Calculated properties

* A15 V3Ir (space group Pm-3n, no. 223): WC density of states within about 0.2 eV of the Fermi level 0.654 states/eV per atom
* Ru2NiSi2 (space group I4mm, no. 107): DFT-PBEsol (remark: doubtful: the average over energy may be far from the value at the Fermi level itself, and can even change the other way) density of states within about 0.2 eV of the Fermi level 0.799 states/eV per atom
* TiNb2Si2C5 (space group P3m1, no. 156), on the lattice of ZrNb2Si2C5: WC density of states within about 0.2 eV of the Fermi level 0.411 states/eV per atom
* β-MoGe2 (space group I4/mmm), +1.6% uniaxial strain along [110]: hybrid DFT (HSE06) density of states within about 0.2 eV of the Fermi level 0.057 states/eV per atom
* NbMo2S3Se3 (space group P3m1, no. 156): HSE12 density of states within about 0.2 eV of the Fermi level 0.165 states/eV per atom
* Ga2Se2Te (space group R3m), on the lattice of Sb2Se2Te: rVV10 density of states within about 0.2 eV of the Fermi level 0.507 states/eV per atom
* rutile TaO2 (space group P42/mnm, no. 136), -1.2% biaxial strain in the (110) plane: TPSS density of states within about 0.2 eV of the Fermi level 0.360 states/eV per atom
* Ti3Ru (space group Fm-3m, no. 225), at 2.5 GPa: SCAN density of states within about 0.2 eV of the Fermi level 0.751 states/eV per atom, mean Fermi velocity 4.072 10⁵ m/s, spin polarisation near the Fermi level -8.59 %, largest spin moment on one atom 1.372 μB
* Cu4LiAl (space group C2/m), +1% uniaxial strain along [001]: vdW-DF2 density of states within about 0.2 eV of the Fermi level 0.305 states/eV per atom, energy relative to the unstrained cell 0.266 meV/atom, uniaxial stress, positive in tension 0.591 GPa
* Ru2NiAl2 (space group I4mm, no. 107): DFT (r2SCAN) density of states within about 0.2 eV of the Fermi level 0.978 states/eV per atom
* MnRhPdGa (space group F-43m): DFT (r2SCAN) density of states within about 0.2 eV of the Fermi level 0.433 states/eV per atom, mean Fermi velocity 5.256 10⁵ m/s, spin polarisation near the Fermi level -3.05 %, largest spin moment on one atom 4.011 μB
* TiMo2Se6 (space group P3m1, no. 156), +5.4% shear strain between [1-100] and [11-20]: DFT (LDA) (remark: doubtful: the average over energy may be far from the value at the Fermi level itself, and can even change the other way) density of states within about 0.2 eV of the Fermi level 0.200 states/eV per atom
* Sr2Mg5Si3 (space group P4mm, no. 99): DFT (r2SCAN) density of states within about 0.2 eV of the Fermi level 0.216 states/eV per atom
* CoPtSi2 (space group P21, no. 4): DFT (r2SCAN) density of states within about 0.2 eV of the Fermi level 0.368 states/eV per atom
* Mo4N3 (space group I4/mmm, no. 139), on the lattice of Ti4N3: DFT (r2SCAN) density of states within about 0.2 eV of the Fermi level 0.852 states/eV per atom
* IrSn2 (space group C2/m, no. 12): DFT-PBEsol density of states within about 0.2 eV of the Fermi level 0.424 states/eV per atom
* AgZn5 (space group Cmmm), -2.25% uniaxial strain along [010], other dimensions held: hybrid DFT (HSE06) density of states within about 0.2 eV of the Fermi level 0.272 states/eV per atom, energy relative to the unstrained cell 2.701 meV/atom, uniaxial stress, positive in tension -2.780 GPa
* Ta3VCo2 (space group Fmm2, no. 42): hybrid DFT (HSE06) density of states within about 0.2 eV of the Fermi level 0.571 states/eV per atom
* NiO (space group Pm-3m, no. 221): rSCAN (remark: not the ground state) density of states within about 0.2 eV of the Fermi level 1.010 states/eV per atom, mean Fermi velocity 2.068 10⁵ m/s, spin polarisation near the Fermi level -100 %, largest spin moment on one atom 1.532 μB [experiment: NiO (Fm-3m): ordered moment 1.8 μB (for Ni, neutron diffraction)]
* ZrPt6Cu (space group P4/mmm, no. 123), at 8 GPa: vdW-DF-C09 density of states within about 0.2 eV of the Fermi level 0.836 states/eV per atom
* MoRh (space group P4/mmm, no. 123), -2.4% biaxial strain in the (001) plane: DFT-PBEsol density of states within about 0.2 eV of the Fermi level 0.555 states/eV per atom, mean Fermi velocity 7.177 10⁵ m/s, energy relative to the unstrained cell 27.07 meV/atom, mean in-plane stress, positive in tension -13.24 GPa
* L12 Ni3Fe (space group Pm-3m, no. 221), +4.5% biaxial strain in the (111) plane: PBEsol+SOC density of states within about 0.2 eV of the Fermi level 0.784 states/eV per atom, largest spin moment on one atom 2.931 μB, largest orbital moment on one atom, in size 0.059 μB [experiment: unstrained Ni3Fe (Pm-3m): ordered moment 3 μB (for Fe, ordered alloy, approximate value, neutron scattering)]
* Fe3CoPt2 (space group P2/m), -3.6% biaxial strain in the (010) plane: DFT (r2SCAN) density of states within about 0.2 eV of the Fermi level 0.393 states/eV per atom, spin polarisation near the Fermi level -39.95 %, largest spin moment on one atom 3.074 μB
* NbRuCu (space group I4mm, no. 107): DFT-PBEsol density of states within about 0.2 eV of the Fermi level 0.727 states/eV per atom, mean Fermi velocity 2.080 10⁵ m/s, shear modulus (Hill average) 59.58 GPa, Young's modulus (Hill average) 163.9 GPa, elastic constant C11 259.6 GPa, elastic constant C12 238.2 GPa
* TaTiPtSe6 (space group Cm, no. 8): TM density of states within about 0.2 eV of the Fermi level 0.524 states/eV per atom
* 1T-NbSe2 (space group P-3m1), +2.4% uniaxial strain along [1-100]: DFT (LDA) density of states within about 0.2 eV of the Fermi level 0.638 states/eV per atom, mean Fermi velocity 4.260 10⁵ m/s
* Ag2Cu3In5 (space group P3m1, no. 156), on the lattice of Ni2Cu3In5: DFT-PBEsol (remark: doubtful) density of states within about 0.2 eV of the Fermi level 0.330 states/eV per atom
* Ru2CoPt4Ag (space group P4/mmm, no. 123): optB88-vdW density of states within about 0.2 eV of the Fermi level 1.201 states/eV per atom, spin polarisation near the Fermi level -12.00 %, largest spin moment on one atom 1.885 μB
* MgAuAs (space group P63/mmc, no. 194), on the lattice of MgAuP: v2-sregTM density of states within about 0.2 eV of the Fermi level 0.199 states/eV per atom
* Zr2Ti2Hg (space group Cmmm, no. 65): DFT (r2SCAN) density of states within about 0.2 eV of the Fermi level 1.128 states/eV per atom, shear modulus (Hill average) 38.62 GPa, Young's modulus (Hill average) 103.0 GPa, Poisson's ratio (Hill average) 0.334, longitudinal speed of sound in a polycrystal 4.432 km/s, transverse speed of sound in a polycrystal 2.215 km/s
* Mn4AuC2As (space group P-6m2, no. 187): BEEF-vdW (remark: doubtful) density of states within about 0.2 eV of the Fermi level 0.457 states/eV per atom
* Nb3VRh4 (space group I4/mmm, no. 139): HISS density of states within about 0.2 eV of the Fermi level 0.584 states/eV per atom